{"compound": "Mn2GeBr6", "space_group": "C2/m", "system": "sheet, 2 layers", "method": "vdW-DF-C09", "CBM depth below vacuum [eV]": 4.50}
{"compound": "ZnSe", "space_group": "Pmmn", "system": "(010) surface, t_film = 6.1 Å", "method": "DFT-HSE06", "CBM depth below vacuum [eV]": 3.50, "lab value": "ZnSe (cubic, F-43m): electron affinity 4.09 eV"}